PBEsol gives AgAlBaF6 [#149] (P = 6 GPa) an effective mass of electrons of 0.57 m0.
PBEsol gives CaCl6Li2Pb [#146] ([0001] axis strained uniaxially by -1.5%) an effective mass of electrons of 1.05 m0.
r²SCAN predicts that BaIn2Te4 [#97] has an effective mass of electrons of 0.26 m0.
r²SCAN predicts that MgCoC4N4Se4 [I-4] has an effective mass of electrons of 1.89 m0.
PBEsol gives β-tridymite O2Si [#194] an effective mass of electrons of 0.58 m0. When O2Si (amorphous) is measured, the electron mass is 0.5 m_e (film, tunnelling effective mass, thermally grown thin oxide, Fowler-Nordheim tunnelling).
LDA predicts that F6K2Pt [#164] (remark: doubtful) has an effective mass of electrons of 2.90 m0.
rVV10 predicts that C7H8N4S [#4] has an effective mass of electrons of 6.14 m0.
LDA predicts that perovskite MgGeO3 [Pnma] has an effective mass of electrons of 0.40 m0.
PBEsol gives Cu6F8Sr [#148] ((0001) in-plane biaxial strain of +0.75%) an effective mass of electrons of 1.07 m0.
GLLB-SC predicts that O6SrTa2 [#12] has an effective mass of electrons of 1.40 m0.
TASK predicts that CaPtO3 [Cmcm] (+1.5% shear strain between [100] and [010]) (remark: doubtful: the differences between the cells may be largely numerical noise or rounding) has an effective mass of electrons of 1.19 m0.
r²SCAN+rVV10 predicts that RbRhS2 [R3m] has an effective mass of electrons of 0.45 m0.
optB88-vdW predicts that Ag2Bi2CsRb3 [#6] has an effective mass of electrons of 0.16 m0.
HSE06 gives C10H10I2N2Pd [C2/m] (remark: doubtful) an effective mass of electrons of 0.81 m0.
GAM gives C6Br4O6Ru2 [C2/m] (remark: doubtful) an effective mass of electrons of 3.87 m0.
rSCAN gives RbHg2GaTe4 [I222] (on the lattice of RbHg2InTe4) an effective mass of electrons of 0.23 m0.
rMS-RPBEl predicts that C4H7N3Te2 [#14] (remark: doubtful: the cells may differ in a second way, such as a distortion that only some of them made, so their differences needn't come from the stated change) has an effective mass of electrons of 0.36 m0.
HSE06 predicts that OZn has an effective mass of electrons of 0.24 m0. Measurements on it find an electron mass of 0.27 m_e (wurtzite).
HSE06+D3 predicts that GeIBr2 [C2/m] (at 3 GPa) has an effective mass of electrons of 0.65 m0.
HSE06 gives CsCuF6Ge [#149] an effective mass of electrons of 0.60 m0.
r²SCAN predicts that F2La2OSe [#166] (P = 12 GPa) has an effective mass of electrons of 1.33 m0.
r²SCAN+D3(BJ) gives HfPtS8Zr2 [#10] an effective mass of electrons of 0.81 m0.
PBEsol gives ZrO2 [P42/nmc] (+2.25% shear strain between [001] and [110]) an effective mass of electrons of 0.76 m0.
rev-vdW-DF2 predicts that As4Se2S3 [C2/c] (-3.6% uniaxial strain along [100]) has an effective mass of electrons of 0.55 m0.
HSE06+D3(BJ) predicts that C4H4I2ZnN2 [Imma] (at 1.5 GPa) has an effective mass of electrons of 1.20 m0.
GFN1-xTB (tight binding) predicts that 51R-CSi (uniaxial strain ∥ [0001]: +3.6%, transverse dimensions constant) has an effective mass of electrons of 0.60 m0. Experiment gives unstrained CSi (phase not stated) an electron mass of 0.6 m_e (mean value).
v2-sregTM predicts that Sr2Y2O5 [P4/mmm] has an effective mass of electrons of 0.39 m0.
PBEsol predicts that BeMgS6Zn4 [#8] ([100] axis strained uniaxially by +2%) has an effective mass of electrons of 0.22 m0.
r²SCAN gives AgH6IrLi2 [#164] an effective mass of electrons of 0.49 m0.
PBEsol gives AgInSiSe4 [I-4] an effective mass of electrons of 0.14 m0.
HSE06 predicts that AgBC4N3P [#160] has an effective mass of electrons of 3.25 m0.
r²SCAN+D3(BJ) predicts that N [#63] has an effective mass of electrons of 2.00 m0.